Computed values

HISS predicts that an extra carbon atom in an interstitial position near the Al2O3/SiC(0001) boundary (4H polytype) (3.6 Å into the 4H-SiC from interface 2, the C face, (000-1), of 4H-SiC against Al2O3, bonded to 1 C + 3 Si at charge +2, bonded to 1 C + 3 Si at charge -2, Fermi level at the VBM of 4H-SiC, against graphite) (remark: one site in one model; not converged with the cell's size; not checked against measurements) has a formation energy (q = 0) of 3.87 eV.
HISS predicts that nitrogen on the oxygen site near the interface of a-HfO2 on a-InGaZn4O7 (6.5 Å into the amorphous InGaZn4O7 from interface 2, at a site bonded to 1 Ga + 1 In + 2 Zn, Fermi level at the VBM of amorphous InGaZn4O7, against N2 molecules and O2 molecules) (remark: one site in one model; includes a wider rearrangement of the stack; not converged with the cell's size; an unsure charge correction; not checked against measurements) has a formation energy (q = +5) of -7.69 eV, a formation energy (q = +4) of -4.60 eV and a formation energy (q = +3) of -2.27 eV.
rev-vdW-DF2 predicts that CHCHCHCHCCHCH* on NiSi(010) (Ni/Si termination, cell with b < a < c) (remark: this method missed its lab check) has an E_form using CH4 gas and H2 gas as references of 6.79 eV.
RPBE//rev-vdW-DF2 predicts that Ni(CH2CHCH2)Cp adsorbed on Al/Ni-terminated NiAl(110) precovered with 2.1 CH3CH(CH2)CH3 per nm² (slab area 0.94 × 10⁻¹⁴ cm² per cell) (remark: the same calculation in rev-vdW-DF2 missed its lab check on clean surfaces) has a ΔEf (ref. gaseous Ni(C3H5)(C5H5)) of 0.66 eV and an adsorption energy difference from the bare surface (positive if weaker) of 0.48 eV.
rev-vdW-DF2 gives NiCl/CH3-covered δ-Ni2Si(100) (b < a < c, Ni-terminated, 7.6 CH3/nm²) (slab area 1.05 × 10⁻¹⁴ cm² per cell) (remark: this method missed its lab check on clean surfaces; the surface itself rearranges; the layer rearranges into a higher form than its reference, and a lower one may exist; the search may have missed a lower arrangement of the layer) a formation energy, ΔE_form, using solid Ni, HCl gas and H2 gas as references of -0.28 eV and an adsorption energy difference from the bare surface (positive if weaker) of 1.07 eV.
r²SCAN+rVV10//rev-vdW-DF2 gives one iridium atom adsorbed on the (111) surface of iridium already carrying 3.9 nitrogen atoms per square nanometer (slab area 1.03 × 10⁻¹⁴ cm² per cell) (remark: the same calculation in rev-vdW-DF2 missed its lab check on clean surfaces) a ΔE_form vs. Ir(s) of 2.38 eV and an adsorption energy difference from the bare surface (positive if weaker) of 0.44 eV.
optB88-vdW//rev-vdW-DF2 predicts that Cu(CH3C(O)CHC(CH2)O) adsorbed on Al/Cu-terminated θ-CuAl2(101) (remark: the same calculation in rev-vdW-DF2 missed its lab check; some starts fell apart, so it may be short-lived) has a ΔEf [Cu(s), CH4(g), H2O(g), H2(g) reference] of 3.81 eV.
r²SCAN+rVV10//rev-vdW-DF2 gives Hf(CH3)(NH3)Cp2 adsorbed on Hf/N-terminated HfN(100) (remark: the same calculation in rev-vdW-DF2 missed its lab check) a ΔEf [Hf(s), CH4(g), NH3(g), H2(g) reference] of 10.22 eV.
DD-PBE0 predicts that F interstitial in 5:1:6 (In:Ga:Zn) amorphous In-Ga-Zn oxide (site where it relaxes to a fluoride ion in charge state -1, F coordinated to two Zn atoms at 1.95 and 1.97 Å, EF at the CBM, relative to ½F2) (remark: a learned potential made the glass; not checked against measurements; one site in one model; includes a lasting rearrangement of the glass) has a defect formation energy, q = -1 of -3.18 eV.
DD-PBE0 predicts that oxygen interstitial defect in a-In-Zn-O, In/Zn = 5/1 (relative to (1/2)O2 with EF at the CB minimum, site whose relaxed q = 0 state is a peroxy group, bonds in Å: first O to Zn 1.95 and In 2.36, second O to Zn 2.12 and In 2.15) (remark: a learned potential made the glass; not checked against measurements, and a related check on crystals missed; a single hole may be bound too weakly; one site in one model; includes a lasting rearrangement of the glass) has a defect formation energy, q = -1 of 0.28 eV.
rev-vdW-DF2 predicts that CH2OH adsorbed on a (111) rhodium surface already carrying 1.9 ethylcyclopentadienyl ligands per square nanometer (slab area 1.57 × 10⁻¹⁴ cm² per cell) (remark: this method missed its lab check on clean surfaces) has a formation energy relative to CH4(g), H2O(g) and H2(g) of 1.02 eV.
DD-PBE0 predicts that amorphous indium zinc oxide (1:5 In:Zn) with one O replaced by Cl (O site, originally CN = 3 with r(O–In) = 2.04, 2.08, 2.13 Å, EC − EF = 0, w.r.t. ½Cl2 and ½O2) (remark: a learned potential made the glass; not checked against measurements; one site in one model; the ion has left its site, so it's more like an interstitial near a neutral vacancy) has a defect formation energy, q = -1 of 1.61 eV.